{"formula": "Mg2AgAu", "sg": "Fm-3m", "xc": "r2SCAN", "bulk modulus B0 [GPa]": 83}
{"formula": "Mg₃Pd₄", "sg": "R3̄", "xc": "r2SCAN", "ωp [eV]": 4.66, "rms band velocity at the Fermi level [×10⁵ m/s]": 5.71, "ρ0λ product [×10⁻¹⁶ Ω m²]": 14.1, "minimum plasma frequency [eV]": 4.11, "Drude plasma energy (maximum over directions) [eV]": 4.91, "ρ0λ along the best axis [×10⁻¹⁶ Ω m²]": 13.0}
{"formula": "Ca2AgTaO6", "sg": "P21/m", "xc": "r2SCAN", "mean atoms-in-molecules (AIM) basin volume for Ag [Å^3]": 15.1, "mean atoms-in-molecules (AIM) basin volume for Ca [Å^3]": 11.9, "mean atoms-in-molecules (AIM) basin volume for Ta [Å^3]": 8.9, "mean atoms-in-molecules (AIM) basin volume for O [Å^3]": 13.5}
{"formula": "CaFeF₅", "sg": "P2₁/c", "xc": "r2SCAN+U", "modulus of elasticity in shear [GPa]": 28.9, "Young's modulus of elasticity [GPa]": 73.9, "Poisson ratio (ν)": 0.28, "calculated density [g cm⁻³]": 3.19, "bulk modulus B [GPa]": 53.9, "universal elastic anisotropy index": 2.7, "measured": "density = 3.22 g/cm³"}
{"formula": "TaCoAu", "sg": "I4mm", "xc": "r2SCAN", "Weiss constant θ [K]": -252}
{"formula": "Sm₃BeCrS₇", "sg": "P6₃", "xc": "r2SCAN", "number of electrons in occupied 5d states per Sm atom": 1.8, "number of electrons in occupied 3d states per Cr atom": 4.7, "occupied Cr 3d band centre relative to the VBM [eV]": -2.38, "number of electrons in occupied 3p states per S atom": 4.7, "occupied S 3p band centre relative to the VBM [eV]": -2.31}
{"formula": "TaFe3B2", "sg": "P6/mmm", "xc": "r2SCAN", "partial DOS of Ta 5d states at EF per eV and Ta atom": 0.45, "partial DOS of Fe 3d states at EF per eV and Fe atom": 0.60, "partial DOS of B 2p states at EF per eV and B atom": 0.15}
{"formula": "SrMgAl₂Ge₂", "sg": "P3̄m1", "xc": "r2SCAN", "partial DOS of Sr 4d states at EF per eV and Sr atom": 0.28, "partial DOS of Al 3p states at EF per eV and Al atom": 0.33, "partial DOS of Ge 4s states at EF per eV and Ge atom": 0.052, "partial DOS of Ge 4p states at EF per eV and Ge atom": 0.13}
{"formula": "V6RhGe", "sg": "Pm-3", "xc": "r2SCAN", "small-sphere absorption in water over the 400–700 nm range [μm²/μm³]": 11, "small-sphere absorption in water over the 700–1350 nm range [μm²/μm³]": 2.5}
{"formula": "La₂Pt₂Au", "sg": "P4/mbm", "xc": "r2SCAN", "average net Bader charge per La atom [e]": 1.61, "average net Bader charge per Pt atom [e]": -1.22, "average net Bader charge per Au atom [e]": -0.76}
{"formula": "Ca₃PBr₃", "sg": "P2₁/m", "xc": "HSE06", "calculated energy gap [eV]": 2.6}
{"formula": "La2Pt4CuP3", "sg": "P-4m2", "xc": "r2SCAN", "interband contribution to ε2 at 0.5 eV": 57, "interband contribution to ε2 at 0.75 eV": 26, "interband contribution to ε2 at 1 eV": 15, "interband contribution to ε2 at 1.25 eV": 20, "interband contribution to ε2 at 1.5 eV": 13, "interband contribution to ε2 at 2 eV": 16}
{"formula": "Ta3Ga2", "sg": "P4/mbm", "xc": "r2SCAN", "small-sphere absorption in water over the 400–700 nm range [μm²/μm³]": 13, "small-sphere absorption in water over the 700–1350 nm range [μm²/μm³]": 5.4}
{"formula": "LaZr2", "sg": "Cmcm", "xc": "r2SCAN", "perceptual lightness L*": 84, "CIELAB red-green coordinate a*": 0.00, "CIELAB b*": 1, "C* (CIELAB color)": 1}
{"formula": "PaUSbN₂", "sg": "I4mm", "xc": "r2SCAN", "DOS at EF with SOC [per eV per atom]": 0.29}
{"formula": "C₈H₁₂B₂N₄O₅", "sg": "P2₁2₁2", "xc": "r2SCAN+rVV10 shifted to the HSE06 gap", "index of refraction along a at a wavelength of 589 nm": 1.80, "nb(589 nm)": 1.80, "n (E ∥ c, λ = 589 nm)": 1.56}
{"formula": "Sc4Bi2AsSe", "sg": "P2/m", "xc": "r2SCAN", "average net Bader charge per Sc atom [e]": 1.59, "average net Bader charge per Bi atom [e]": -1.50, "average net Bader charge per As atom [e]": -1.85, "average net Bader charge per Se atom [e]": -1.51}
{"formula": "Mg₄NiRh", "sg": "P4/mmm", "xc": "r2SCAN", "ωp [eV]": 4.93, "rms band velocity at the Fermi level [×10⁵ m/s]": 6.67, "ρ0λ product [×10⁻¹⁶ Ω m²]": 15.0, "minimum plasma frequency [eV]": 4.72, "Drude plasma energy (maximum over directions) [eV]": 5.34, "ρ0λ along the best axis [×10⁻¹⁶ Ω m²]": 15.0}
{"formula": "Y₆ZnSi₂S₁₄", "sg": "P3", "xc": "r2SCAN", "distance to the convex hull [meV/atom]": 8, "cohesive energy of the solid [eV per atom]": 5.19, "calculated density [g cm⁻³]": 3.84, "measured": "Y6ZnSi2S14 (hexagonal, P63): density = 3.902 g/cm³ (single crystal, calculated from X-ray cell)"}
{"formula": "HfFe₄In", "sg": "F4̄3m", "xc": "r2SCAN", "Fe–Fe nearest-neighbor distance [Å]": 2.46, "Hf–Fe nearest-neighbor distance [Å]": 2.91, "Fe–In nearest-neighbor distance [Å]": 2.92}
{"formula": "WNiB", "sg": "Pnma", "xc": "r2SCAN", "average net Bader charge per W atom [e]": 0.98, "average net Bader charge per Ni atom [e]": -0.18, "average net Bader charge per B atom [e]": -0.80}
{"formula": "BaGdZn₃GaO₇", "sg": "P6₃mc", "xc": "r2SCAN", "me* in the ab plane [m₀]": 0.33, "c-axis electron effective mass [m₀]": 0.33}
{"formula": "Ca₆P₂N", "sg": "P2₁/c", "xc": "r2SCAN+rVV10", "number of interstitial electrons per formula unit": 0.93}
{"formula": "YRhZn", "sg": "Cmcm", "xc": "r2SCAN", "mean atoms-in-molecules (AIM) basin volume for Y [Å^3]": 15.7, "mean atoms-in-molecules (AIM) basin volume for Rh [Å^3]": 24.4, "mean atoms-in-molecules (AIM) basin volume for Zn [Å^3]": 16.2}